First-principles data

Compound & Symmetry & System & Method & Remark & Pairing energy ((Si$_\text{Hf}$-Va$_\text{Hf}$) (q = 0) formed from Si$_\text{Hf}$ (q = 0) + Va$_\text{Hf}$ (q = 0), isolated defects minus complex) [eV] \\
\hline
monoclinic HfO2 & P21/c & Si on Hf's site next to a vacancy of Hf & HSE06 & the host may rearrange around Si_Hf–v_Hf(0); Si_Hf–v_Hf can rearrange into a lower defect; the host may rearrange around v_Hf(0) & 1.03 \\